DFT results

Crystal; Symmetry; Case; Method; Remark; Defect formation energy [eV]
AsS₂; -; neutral vacancy on the sulfur sublattice (next to 2 As) in a sheet, 30-atom supercell, S-rich conditions; HSE06 hybrid DFT; doubtful: it includes the strain energy of another functional's geometry; 0.9
Ga₃In₃PAs₅; Pm, No. 6; neutral indium on the gallium site (site 2 of 3), 24-atom supercell, elemental reference states; PET-OMat-S (machine-learned potential); -; 0.3